DFT results

Crystal & Symmetry & System & Theory & Remark & Result & experiment \\
\hline
NiAlSn & F-43m & - & rSCAN & - & density of states within about 0.2 eV of the Fermi energy 0.324 states/eV per atom; mean carrier speed at the Fermi energy 9.906 10⁵ m/s & - \\
Zr$_{3}$Pd$_{4}$In$_{2}$ & P-3m1 & at 6 GPa & r²SCAN & - & density of states within about 0.2 eV of the Fermi energy 0.483 states/eV per atom & - \\
A15 Ta$_{3}$Sn & - & - & r²SCAN-L & - & density of states within about 0.2 eV of the Fermi energy 1.153 states/eV per atom & - \\
TaS$_{2}$ & Fmm2 & - & LDA (VWN) & - & density of states within about 0.2 eV of the Fermi energy 0.784 states/eV per atom; mean carrier speed at the Fermi energy 2.616 10⁵ m/s & - \\
ScNi4Zn & F-43m & +0.75% biaxial strain in the (001) plane & PBEsol & - & density of states within about 0.2 eV of the Fermi energy 0.645 states/eV per atom; energy difference ΔE with respect to the unstrained lattice 1.090 meV/atom; mean in-plane stress (negative in compression) 1.861 GPa & - \\
L21-TiNi$_{2}$Al & - & +0.8% biaxial strain in the (001) plane & LDA & - & density of states within about 0.2 eV of the Fermi energy 0.848 states/eV per atom; mean carrier speed at the Fermi energy 2.969 10⁵ m/s; energy difference ΔE with respect to the unstrained lattice 0.927 meV/atom; mean in-plane stress (negative in compression) 1.620 GPa & - \\
Hf$_{2}$ZrTi$_{3}$Sn$_{3}$ & Amm2 & - & r²SCAN & - & density of states within about 0.2 eV of the Fermi energy 0.564 states/eV per atom; shear modulus (VRH average) 57.12 GPa; Young's modulus (Voigt–Reuss–Hill average) 148.1 GPa; Voigt-Reuss-Hill Poisson ratio ν$_{VRH}$ 0.297; polycrystalline longitudinal sound velocity 4.819 km/s; v$_{t}$ (polycrystal) 2.591 km/s & - \\
Ru2Mo2Si3Ge & P4mm & on the lattice of Co2Mo2Si3Ge & vdW-DF-cx & doubtful & density of states within about 0.2 eV of the Fermi energy 0.582 states/eV per atom & - \\
Pt$_{6}$GaSn & Fm-3m & at 12 GPa & HSE06 & - & density of states within about 0.2 eV of the Fermi energy 0.339 states/eV per atom & - \\
FeCl$_{2}$ & R-3m & - & LDA & - & density of states within about 0.2 eV of the Fermi energy 0.828 states/eV per atom; mean carrier speed at the Fermi energy 1.385 10⁵ m/s; spin polarization near the Fermi level -100 %; largest local spin magnetic moment μ$_{spin}$ 3.388 μ_B & ordered moment = 4.4 μB (hexagonal, for Fe, neutron diffraction) \\
Ru4CoNi3 & Imm2 & - & BEEF-vdW & - & density of states within about 0.2 eV of the Fermi energy 1.159 states/eV per atom; spin polarization near the Fermi level -3.08 %; largest local spin magnetic moment μ$_{spin}$ 1.100 μ_B & - \\
W8Zn & I4/mmm & - & PBEsol & - & density of states within about 0.2 eV of the Fermi energy 0.752 states/eV per atom & - \\
ScNi$_{2}$InN & P4/mmm & - & PBEsol & - & density of states within about 0.2 eV of the Fermi energy 0.729 states/eV per atom; shear modulus (VRH average) 57.16 GPa; Young's modulus (Voigt–Reuss–Hill average) 152.4 GPa; C$_{11}$ 210.9 GPa; C$_{12}$ 139.6 GPa; C$_{13}$ 80.31 GPa & - \\
Te & Pm-3m & - & r²SCAN & - & density of states within about 0.2 eV of the Fermi energy 0.562 states/eV per atom; mean carrier speed at the Fermi energy 15.66 10⁵ m/s & - \\
Sc3C2 & R-3m & at 5 GPa & PBEsol & - & density of states within about 0.2 eV of the Fermi energy 0.421 states/eV per atom & - \\
V2CrTe6 & C2/m & - & rev-vdW-DF2 & doubtful & density of states within about 0.2 eV of the Fermi energy 0.498 states/eV per atom; spin polarization near the Fermi level -30.12 %; largest local spin magnetic moment μ$_{spin}$ 2.257 μ_B & - \\